DFT results

crystal  case  theory  remark  −kB d ln k_des/d(1/T) of the gaseous product at 250 °C [eV]  common logarithm of k_des in s⁻¹ for the volatile product at 250 °C
amorphous SiO2 at 4.1 OH per nm² with surface O-MoO2Br* formed via O-H* + MoO2Br2 → O-MoO2Br* + HBr  reaction MoO2Br* + H2 → MoHO2* + HBr, 1.45 nm² slab cell, gas phase at 10 Pa  transition-state theory on HSE06-D3(BJ)//r2SCAN+rVV10  not checked against measurements; one patch of a glass that a learned potential made; the reference surface relaxed to a lower form; the slab has a lower form  0.25  12.8